Calculated properties

[PBEsol ΔSCF on r2SCAN geometries] wurtzite gallium nitride (space group No. 186), P substitutional on N adjacent to a N monovacancy (P(N)–V(N)), charge +1, atom: N with 4 Ga at 1.91 to 1.99 Å, 3.2 Å from the defect (remark: such values missed their lab check): N 1s core-level shift relative to the perfect crystal = 0.56 eV
[r2SCAN + transition-state theory with r2SCAN vibrations] tantalum trialuminide (space group No. 139), off-stoichiometric, +0.2 at.% Ta, Strukturbericht D0_22 (remark: this method missed its lab check on diffusion in compounds; a lower path may exist): diffusion activation energy Q in the c direction at 300 °C for net transport of entire formula units (not tracer diffusion) = 2.91 eV, log10 of the mass-transport (not tracer) diffusion coefficient of whole formula units in cm²/s at 100 °C along the c axis = -42.6, log10 of the mass-transport (not tracer) diffusion coefficient of whole formula units in cm²/s at 300 °C along the c axis = -28.8, log10 of the mass-transport (not tracer) diffusion coefficient of whole formula units in cm²/s at 400 °C along the c axis = -25.0, pre-exponential term of the formula-unit diffusion coefficient for net transport in the c direction (not a tracer diffusivity) = 0.0006 cm²/s, diffusional activation volume, net transport of stoichiometric formula units rather than tracer, c direction = 0.82 atomic volumes
[r2SCAN with a full core hole] amorphous In-Ga oxide (In:Ga = 1:1), O atom (neighbours Ga at 1.93 Å (which has 4 O), In at 2.08 Å (5 O), In at 2.22 Å (6 O), In at 2.32 Å (6 O); 2.05 Å from the defect) at an O vacancy (charge +2; the missing O was bonded to 4 In; nearest metals In at 2.1 Å, In at 2.2 Å, In at 2.5 Å, In at 2.7 Å and Ga at 3.7 Å), 1 eV broadening, energy scale calibrated to ZnO's measured peak (remark: such values missed their lab check; a learned potential made the glass): O K-edge XANES onset energy at σ = 0.25 Mb = 532.20 eV, normalized first moment of the O K-edge XAS spectrum over 528–548 eV = 538.43 eV, position of the 1st of 3 absorption peaks at the O K edge = 534.3 eV, O K-edge absorption peak energy (2nd of 3 peaks) = 537.4 eV, energy of the 3rd of 3 absorption maxima at the oxygen K edge = 545.5 eV
[r2SCAN+rVV10] O-deficient orthorhombic Pca2_1 HfO2 with uncompensated vacancies on 1.56% of the O sites, (111) film, biaxial misfit strain +2%, Hf32O63 computational cell, one domain, axis 1 longest, P defined relative to fluorite and pointing along axis 3: frozen-ion piezoelectric constant e33 = 0.61 C/m2, ion-relaxation contribution to e33 = -2.12 C/m2, clamped-ion elastic stiffness C33 = 430 GPa
[B3LYP-D4/C-PCM with no outer waters] uncharged aqueous species [MoO2(C2H3O2)(C2H4O2)(OH)(H2O)], distorted octahedral, singlet, ligand bound by 2 carboxyl O, protonated at carboxyl O; ligand, in any protonation state: acetate: shortest distance from Mo to a coordinated carboxyl O atom = 2.007 angstrom, largest distance from Mo to a coordinated carboxyl O atom = 2.347 angstrom, Mo–O(oxo) bond distance = 1.695 angstrom, Mo–O(hydroxo) bond length = 1.953 angstrom, length of the Mo–O(aqua) bond = 2.336 angstrom
[transition-state theory on r2SCAN+rVV10] W (110), bare, reaction [C7H5O]* + Hf(NMe2)4 → NMe2* + [C7H5O]Hf(NMe2)3* (Hf(NMe2)4 = tetrakis(dimethylamido)hafnium) at a full inhibitor layer of benzaldehyde (bound by benzaldehyde → C7H5O* + ½ H2; 2.0 per nm²), 10 Pa gas pressure, 1.48 nm² cell (remark: not checked against measurements; an unconfirmed saddle; the product can fall back, so it assumes a further step that takes 1 s; with estimated vibrations): log10(r_net / s⁻¹) per site at 150 °C, competing reactions neglected = -5.1, log10(r_net / s⁻¹) per site at 250 °C, competing reactions neglected = -7.7, log10(r_net / s⁻¹) per site at 350 °C, competing reactions neglected = -9.6
[r2SCAN on PBEsol geometries] IrSi (space group Pnma), randomly placed Si vacancies, 6.0 per 100 lattice sites, or 12% of the Si sites (remark: a cell changed shape, which a film might not allow): Fermi-level DOS per atom = 0.27 states/(eV atom)
[r2SCAN ΔSCF on r2SCAN+rVV10 geometries] amorphous Si3N4 with 4.3 NH2 and 4.3 NH per nm², surface Si atom (bonded to 3 N, and to N of the adsorbate; 1.3 Å below the adsorbate-free surface's top heavy atom) beside intact adsorbed Mo(NMe2)4, coverage 0.86 per nm² (remark: its lab check passed, but had no case like this; one small patch, and a learned potential made the glass; the surface is metastable, as it has a lower form; partly dissociated, with a bond stretched by over 18%; a bond of the surface opens): Si 2p3/2 core ionization energy (relative to the vacuum level of the surface with no adsorbate, calibrated using one experimental peak) = 106.00 eV, Si 2p3/2 core-level shift with respect to the substrate line = 0.77 eV, initial-state part of BE(Si 2p3/2) − BE(substrate Si 2p3/2) = 0.74 eV, screening component of the substrate-referenced silicon 2p3/2 binding-energy shift = 0.03 eV